* monoclinic HfO2 in P21/c, Ti on Hf's site, net spin 1 μB at charge +1 and 0 μB at charge 0: DFT-HSE06 (remark: such values missed their lab check) effective phonon energy (charge +1, along the +1/0 configuration coordinate) 30 meV, relaxation energy (charge 0, from the geometry of charge +1) 1.30 eV, Huang Rhys factor (charge 0, from the geometry of charge +1) 34, effective phonon energy (charge 0, along the +1/0 configuration coordinate) 33 meV, emission width at 0 K (electron capture at charge +1) 0.56 eV
* ZB GaAs, interstitial nickel, total magnetic moment 1 μB for q = +1 and 0 μB for q = 0, metastable configuration at q = 0: DFT-r2SCAN (remark: one charge would lose its carrier to a band; one vibration describes it poorly; such values missed their lab check) effective phonon energy (charge +1, along the +1/0 configuration coordinate) 11 meV, Huang Rhys factor (charge 0, from the geometry of charge +1) 65, effective phonon energy (charge 0, along the +1/0 configuration coordinate) 9 meV
* beta-Si3N4 in P63/m, Cd on Si's site, net spin 1 μB at charge +1 and 2 μB at charge 0: DD-r2SCAN (remark: the spin is unsure; a lower electronic state was found; one vibration describes it poorly; such values missed their lab check) effective phonon energy (charge +1, along the +1/0 configuration coordinate) 79 meV, Huang Rhys factor (charge 0, from the geometry of charge +1) 110, effective phonon energy (charge 0, along the +1/0 configuration coordinate) 37 meV, emission width at 0 K (electron capture at charge +1) 0.90 eV
* zinc-blende InP, interstitial hydrogen, total magnetic moment 1 μB for q = 0 and 0 μB for q = -1, metastable configuration at q = 0: DFT-r2SCAN (remark: one charge is never the lowest (negative U); such values missed their lab check) effective phonon energy (charge 0, along the 0/-1 configuration coordinate) 11 meV, relaxation energy (charge -1, from the geometry of charge 0) 0.63 eV, Huang Rhys factor (charge -1, from the geometry of charge 0) 41, effective phonon energy (charge -1, along the 0/-1 configuration coordinate) 15 meV
* α-quartz SiO2 in P3221, Os on Si's site, net spin 2 μB at charge +2 and 1 μB at charge +1: DFT-r2SCAN (remark: the spin is unsure; such values missed their lab check) effective phonon energy (charge +2, along the +2/+1 configuration coordinate) 23 meV, relaxation energy (charge +1, from the geometry of charge +2) 1.35 eV, Huang Rhys factor (charge +1, from the geometry of charge +2) 37, effective phonon energy (charge +1, along the +2/+1 configuration coordinate) 29 meV, emission width at 0 K (electron capture at charge +2) 0.58 eV
* monoclinic ZrO₂, rhodium dopant on a zirconium site, spin magnetic moments of 3 and 2 μB in charge states +2 and +1, respectively: DFT-r2SCAN (remark: the same atoms are lower as another defect; such values missed their lab check) effective phonon energy (charge +2, along the +2/+1 configuration coordinate) 35 meV, relaxation energy (charge +1, from the geometry of charge +2) 0.67 eV, Huang Rhys factor (charge +1, from the geometry of charge +2) 14, effective phonon energy (charge +1, along the +2/+1 configuration coordinate) 37 meV, emission width at 0 K (electron capture at charge +2) 0.47 eV
* InGaZnO₄ in P2/m, zinc on the gallium site, ordered-cation model, N↑ − N↓ equivalent to 2 μB at q = +1 and 1 μB at q = 0, q = +1 not in its lowest-energy configuration but a metastable one: DFT-r2SCAN (remark: one charge would lose its carrier to a band; depends on the cell's size; such values missed their lab check) effective phonon energy (charge +1, along the +1/0 configuration coordinate) 24 meV, relaxation energy (charge 0, from the geometry of charge +1) 0.30 eV, Huang Rhys factor (charge 0, from the geometry of charge +1) 4.9, effective phonon energy (charge 0, along the +1/0 configuration coordinate) 30 meV, emission width at 0 K (electron capture at charge +1) 0.33 eV
* HfZrO4 in Pc, Ga on Hf's site, net spin 2 μB at charge +1 and 1 μB at charge 0, in a metastable form at charge 0: DFT-r2SCAN (remark: the same atoms are lower as another defect; one charge would lose its carrier to a band; such values missed their lab check) effective phonon energy (charge +1, along the +1/0 configuration coordinate) 19 meV, relaxation energy (charge 0, from the geometry of charge +1) 0.94 eV, Huang Rhys factor (charge 0, from the geometry of charge +1) 26, effective phonon energy (charge 0, along the +1/0 configuration coordinate) 29 meV, emission width at 0 K (electron capture at charge +1) 0.45 eV
* hexagonal GaN, strontium dopant on a gallium site, spin magnetic moments of 2 and 1 μB in charge states +1 and 0, respectively: DFT-r2SCAN (remark: one charge would lose its carrier to a band; such values missed their lab check) effective phonon energy (charge +1, along the +1/0 configuration coordinate) 15 meV, relaxation energy (charge 0, from the geometry of charge +1) 0.30 eV, Huang Rhys factor (charge 0, from the geometry of charge +1) 9.3, effective phonon energy (charge 0, along the +1/0 configuration coordinate) 21 meV
* 3C-SiC in F4̄3m, vacant silicon site, spin magnetic moments of 1 and 0 μB in charge states +1 and 0, respectively: DD-r2SCAN (remark: the same atoms are lower as another defect; may be a broken-symmetry spin state; the spin is unsure; such values missed their lab check) effective phonon energy (charge +1, along the +1/0 configuration coordinate) 51 meV, relaxation energy (charge 0, from the geometry of charge +1) 0.23 eV, Huang Rhys factor (charge 0, from the geometry of charge +1) 3.0, effective phonon energy (charge 0, along the +1/0 configuration coordinate) 62 meV, emission width at 0 K (electron capture at charge +1) 0.34 eV
* beta-Ga₂O₃ in C2/m, lithium dopant on a gallium site, gallium site having 4 oxygen neighbours, mean distance 1.84 Å, excess of spin-up over spin-down worth 3 μB at charge +1 and 2 μB at charge 0, charge 0 relaxed to a metastable form: DFT-r2SCAN (remark: the spin is unsure; such values missed their lab check) effective phonon energy (charge +1, along the +1/0 configuration coordinate) 33 meV, relaxation energy (charge 0, from the geometry of charge +1) 0.70 eV, Huang Rhys factor (charge 0, from the geometry of charge +1) 16, effective phonon energy (charge 0, along the +1/0 configuration coordinate) 33 meV, emission width at 0 K (electron capture at charge +1) 0.43 eV
* HfSiO₄ in I4₁/amd, aluminum dopant on a silicon site, spin magnetic moments of 1 and 0 μB in charge states 0 and -1, respectively: DFT-r2SCAN (remark: the same atoms are lower as another defect; such values missed their lab check) effective phonon energy (charge 0, along the 0/-1 configuration coordinate) 24 meV, relaxation energy (charge -1, from the geometry of charge 0) 0.44 eV, Huang Rhys factor (charge -1, from the geometry of charge 0) 7.4, effective phonon energy (charge -1, along the 0/-1 configuration coordinate) 32 meV, emission width at 0 K (electron capture at charge 0) 0.44 eV